Computed values

| Formula | Symmetry | Theory | Theoretical band gap [eV] |
|---|---|---|---|
| BaB₂HfO₆ | R-3 | DSH | 8.61 |